First-principles data

1. Li4Ir3Al5 (Imm2): r2SCAN net moment 0.0 μB per atom
2. Ga<sub>2</sub>Si<sub>2</sub>O<sub>7</sub> (P-1, #2), no spin: HSE06 energy of formation -2.4 eV per atom
3. BaWS4 (I41/acd), (101) surface: r2SCAN+rVV10 ionization potential 6.1 eV
4. Pd<sub>2</sub>Re (P-3m1, #164): r2SCAN net moment 0.0 μB per atom
5. LiNiVO<sub>4</sub> (lithium nickel vanadate) (Imma, #74): r2SCAN net moment 0.0 μB per atom
6. Hf<sub>5</sub>Ga<sub>2</sub>N<sub>3</sub> (R-3m, #166), (01-15) surface plane: r2SCAN surface energy 1.7 J/m²
7. YRu6As4 (P-6m2): r2SCAN density 9.81 g/cm³, energy above competing phases 19 meV/atom, cohesive energy 5.35 eV/atom, states at Fermi level 0.43 per eV per atom
8. Ba3Sr3Bi2N2 (P63/mmc): r2SCAN+rVV10 bulk modulus 39 GPa